1. quartz (silica) (P3₂21, trigonal), C–H complex (C(Si)–Hᵢ), spin-polarized, total moment 0 μB at charge state +1 and 1 μB at charge state 0, not the lowest-energy structure but a metastable one at charge state +1: r²SCAN + one-dimensional multiphonon theory with HSE06 coupling (remark: it has rearranged away from the named sites; one charge is never the lowest (negative U); one vibration describes it poorly; from an extrapolated curve; other routes probably dominate; such values missed their lab check badly, and real capture can be far faster) direct multiphonon electron capture cross-section at room temperature, charge state +1 2.7e-14 cm²
2. GaN (gallium nitride), Ge–vacancy complex (Ge(Ga)–Va(Ga)), total magnetic moment 2 μB for q = 0 and 1 μB for q = -1: HISS + one-dimensional multiphonon theory with HSE06 coupling (remark: from an extrapolated curve; such values missed their lab check badly, and real capture can be far faster) direct multiphonon electron capture cross-section at room temperature, charge state 0 2.4e-23 cm²
3. MgO (magnesium oxide), Co replacing Mg (Co(Mg)), total magnetic moment 3 μB for q = 0 and 2 μB for q = -1: HISS + one-dimensional multiphonon theory with HSE06 coupling (remark: other routes probably dominate; such values missed their lab check badly, and real capture can be far faster) direct multiphonon electron capture cross-section at room temperature, charge state 0 1.4e-20 cm²
4. 4H-silicon carbide, Ge–vacancy complex (Ge(Si)–Va(C)), hexagonal Si site plus cubic (k) C site, M(q = -1) = 1 μ_B, M(q = -2) = 0 μ_B: HISS + one-dimensional multiphonon theory with HSE06 coupling (remark: depends on where the coupling is taken; such values missed their lab check badly, and real capture can be far faster) direct multiphonon electron capture cross-section at room temperature, charge state -1 6.8e-19 cm²
5. tetragonal STO (I4/mcm, tetragonal), Ir replacing Ti (Ir(Ti)), total magnetic moment 1 μB for q = 0 and 0 μB for q = -1: r²SCAN + one-dimensional multiphonon theory with HSE06 coupling (remark: the carrier changes its orbital on the way; depends on the cell's size; may include a distortion of the host itself; such values missed their lab check badly, and real capture can be far faster) direct multiphonon electron capture cross-section at room temperature, charge state 0 4.2e-16 cm²
6. beta-silicon nitride (P6₃/m, hexagonal), B–C complex (B(Si)–C(N)), N site with Si coordination number 3 and average bond distance 1.73 Å, supercell moment 0 μB for charge 0, 1 μB for charge -1: HISS + one-dimensional multiphonon theory with HSE06 coupling (remark: from an extrapolated curve; depends on where the coupling is taken; such values missed their lab check badly, and real capture can be far faster) direct multiphonon electron capture cross-section at room temperature, charge state 0 1.1e-14 cm²
7. InGaZnO₄ (IGZO) (P2/m, monoclinic), Li–Li complex (Li(Zn)–Li(Zn)), ordered-cation model, N↑ − N↓ equivalent to 1 μB at q = -1 and 0 μB at q = -2: DD-r²SCAN + one-dimensional multiphonon theory with HSE06 coupling (remark: the pair isn't bound at some charges; from an extrapolated curve; other routes probably dominate; such values missed their lab check badly, and real capture can be far faster) direct MPE hole capture cross section at room temperature (initial charge -2) 8.7e-16 cm²
8. cubic indium(III) oxide, N–H complex (N(O)–Hᵢ), spin-polarized, total moment 1 μB at charge state +1 and 0 μB at charge state 0, not the lowest-energy structure but a metastable one at charge state +1: r²SCAN + one-dimensional multiphonon theory with HSE06 coupling (remark: one charge is never the lowest (negative U); the host also self-traps holes; from an extrapolated curve; such values missed their lab check badly, and real capture can be far faster) direct MPE hole capture cross section at room temperature (initial charge 0) 9.9e-16 cm²
9. anatase TiO2 (I41/amd), Sc on Ti's site, net spin 1 μB at charge 0 and 0 μB at charge -1: HSE06 + one-dimensional multiphonon theory (remark: the same atoms are lower as another defect; other routes probably dominate; such values missed their lab check badly, and real capture can be far faster) direct multiphonon electron capture cross-section at room temperature, charge state 0 3.1e-23 cm², direct multiphonon electron capture cross-section at 150 K, charge state 0 8.2e-24 cm², direct multiphonon electron capture cross-section at 450 K, charge state 0 1.2e-22 cm², direct multiphonon rate coefficient for electron capture at room temperature into the defect with initial charge q = 0 3.9e-16 cm³/s, local Arrhenius activation energy of the electron-capture cross-section σn at about 300 K, trap charge 0 before capture 0.08 eV
10. diamond cubic Si (Fd-3m), Sn on Si's site next to interstitial Cl, net spin 0 μB at charge +1 and 1 μB at charge 0: DD-r²SCAN + one-dimensional multiphonon theory with HSE06 coupling (remark: the pair isn't bound at some charges; from an extrapolated curve; near or past the s-wave limit, so it only shows fast capture; such values missed their lab check badly, and real capture can be far faster) direct multiphonon electron capture cross-section at room temperature, charge state +1 9.8e-13 cm²
11. zinc-blende AlAs (F-43m), vacancy of Al, net spin 1 μB at charge -2 and 0 μB at charge -3: r²SCAN + one-dimensional multiphonon theory with HSE06 coupling (remark: the carrier changes its orbital on the way; such values missed their lab check badly, and real capture can be far faster) direct multiphonon electron capture cross-section at room temperature, charge state -2 1.4e-20 cm²
12. GaAs (gallium arsenide), Te–vacancy complex (Te(As)–Va(As)), total magnetic moment 1 μB for q = +1 and 0 μB for q = 0: DD-r²SCAN + one-dimensional multiphonon theory with HSE06 coupling (remark: one charge is never the lowest (negative U); one vibration describes it poorly; from an extrapolated curve; such values missed their lab check badly, and real capture can be far faster) direct MPE hole capture cross section at room temperature (initial charge 0) 2.4e-14 cm²
13. h-boron nitride (P6₃/mmc, hexagonal), vacant B site (Va(B)), spin-polarized, total moment 1 μB at charge state -2 and 0 μB at charge state -3, not the lowest-energy structure but a metastable one at charge state -3: HISS + one-dimensional multiphonon theory with HSE06 coupling (remark: an unsure charge correction; the repulsion is overstated; such values missed their lab check badly, and real capture can be far faster) direct multiphonon electron capture cross-section at room temperature, charge state -2 1.4e-23 cm²
14. monoclinic gallium(III) oxide, Li–vacancy complex (Li(Ga)–Va(O)), Ga site: 4-fold O coordination, mean distance 1.84 Å, O site: 3-fold Ga coordination, mean distance 1.91 Å, net moment 1 μB (q = +1) and 0 μB (q = 0): r²SCAN + one-dimensional multiphonon theory with HSE06 coupling (remark: other routes probably dominate; such values missed their lab check badly, and real capture can be far faster) direct multiphonon electron capture cross-section at room temperature, charge state +1 1.8e-20 cm²
15. HfZrO₄ (HZO) (Pc, monoclinic), Fe replacing Hf (Fe(Hf)), total magnetic moment 5 μB for q = +1 and 6 μB for q = 0: HISS + one-dimensional multiphonon theory with HSE06 coupling (remark: the same atoms are lower as another defect; the spin is unsure; the host also self-traps holes; such values missed their lab check badly, and real capture can be far faster) direct MPE hole capture cross section at room temperature (initial charge 0) 1.1e-15 cm²
16. zinc-blende GaP (F-43m), P on Ga's site, net spin 0 μB at charge +2 and 1 μB at charge +1: HISS + one-dimensional multiphonon theory with HSE06 coupling (remark: such values missed their lab check badly, and real capture can be far faster) direct MPE hole capture cross section at room temperature (initial charge +1) 8.2e-19 cm²
17. sapphire (aluminum oxide), Ta replacing Al (Ta(Al)), total magnetic moment 2 μB for q = 0 and 3 μB for q = -1: DD-r²SCAN + one-dimensional multiphonon theory with HSE06 coupling (remark: such values missed their lab check badly, and real capture can be far faster) direct multiphonon electron capture cross-section at room temperature, charge state 0 1e-17 cm²
18. InP (indium phosphide), Cr replacing In (Cr(In)), total magnetic moment 2 μB for q = +1 and 3 μB for q = 0: DD-r²SCAN + one-dimensional multiphonon theory with HSE06 coupling (remark: may be a broken-symmetry spin state; such values missed their lab check badly, and real capture can be far faster) direct MPE hole capture cross section at room temperature (initial charge 0) 1.3e-14 cm²
19. Ge (germanium), P-vacancy complex (P(Ge)–Va(Ge)), total magnetic moment 1 μB for q = -2 and 0 μB for q = -3: HSE06 + one-dimensional multiphonon theory (remark: less sure for a partly filled level; other routes probably dominate; such values missed their lab check badly, and real capture can be far faster) direct multiphonon electron capture cross-section at room temperature, charge state -2 2.6e-17 cm², direct multiphonon electron capture cross-section at 150 K, charge state -2 2.7e-18 cm², direct multiphonon electron capture cross-section at 450 K, charge state -2 6e-17 cm², direct multiphonon rate coefficient for electron capture at room temperature into the defect with initial charge q = -2 6.5e-10 cm³/s, local Arrhenius activation energy of the electron-capture cross-section σn at about 300 K, trap charge -2 before capture 0.07 eV
20. monoclinic zirconium dioxide (P2₁/c, monoclinic), Cu replacing Zr (Cu(Zr)), total magnetic moment 0 μB for q = -1 and 1 μB for q = -2: HSE06 + one-dimensional multiphonon theory (remark: the spin is unsure; the host also self-traps holes; other routes probably dominate; such values missed their lab check badly, and real capture can be far faster) direct MPE hole capture cross section at room temperature (initial charge -2) 1.2e-15 cm², direct MPE hole capture cross section at 150 K (initial charge -2) 2.1e-15 cm², direct MPE hole capture cross section at 450 K (initial charge -2) 8.7e-16 cm², hole capture coefficient Cp at room temperature by direct multiphonon capture, initial charge state -2 7.7e-09 cm³/s, apparent activation energy Eσ for hole capture at charge -2, from the cross-section near 300 K -0.02 eV
21. 2H-tungsten disulfide, C replacing S (C(S)), total magnetic moment 0 μB for q = 0 and 1 μB for q = -1: DD-r²SCAN + one-dimensional multiphonon theory with HSE06 coupling (remark: from an extrapolated curve; other routes probably dominate; such values missed their lab check badly, and real capture can be far faster) direct MPE hole capture cross section at room temperature (initial charge -1) 1e-17 cm²
22. zinc-blende ZnS (F-43m, cubic), interstitial H (Hᵢ), total magnetic moment 1 μB for q = 0 and 0 μB for q = -1: DD-r²SCAN + one-dimensional multiphonon theory with HSE06 coupling (remark: one charge is never the lowest (negative U); such values missed their lab check badly, and real capture can be far faster) direct multiphonon electron capture cross-section at room temperature, charge state 0 3e-20 cm²
23. ferroelectric orthorhombic hafnia, O self-interstitial (Oᵢ), total magnetic moment 1 μB for q = +1 and 0 μB for q = 0: DD-r²SCAN + one-dimensional multiphonon theory with HSE06 coupling (remark: one charge is never the lowest (negative U); the carrier changes its orbital on the way; from an extrapolated curve; such values missed their lab check badly, and real capture can be far faster) direct MPE hole capture cross section at room temperature (initial charge 0) 9.5e-16 cm²
24. cassiterite (tin dioxide), Zn replacing Sn (Zn(Sn)), total magnetic moment 1 μB for q = -1 and 0 μB for q = -2: DD-r²SCAN + one-dimensional multiphonon theory with HSE06 coupling (remark: the carrier changes its orbital on the way; from an extrapolated curve; near or past the s-wave limit, so it only shows fast capture; such values missed their lab check badly, and real capture can be far faster) direct MPE hole capture cross section at room temperature (initial charge -2) 2.6e-13 cm²
25. ZnO (zinc oxide), P replacing O (P(O)), total magnetic moment 1 μB for q = +4 and 0 μB for q = +3: HISS + one-dimensional multiphonon theory with HSE06 coupling (remark: it has rearranged away from the named sites; one charge is never the lowest (negative U); the same atoms are lower as another defect; an unsure charge correction; one vibration describes it poorly; the repulsion is overstated; such values missed their lab check badly, and real capture can be far faster) direct MPE hole capture cross section at room temperature (initial charge +3) 6.6e-23 cm²
26. cubic diamond (carbon), S-vacancy complex (S(C)–Va(C)), total magnetic moment 0 μB for q = 0 and 1 μB for q = -1: r²SCAN + one-dimensional multiphonon theory with HSE06 coupling (remark: other routes probably dominate; such values missed their lab check badly, and real capture can be far faster) direct multiphonon electron capture cross-section at room temperature, charge state 0 7.6e-22 cm²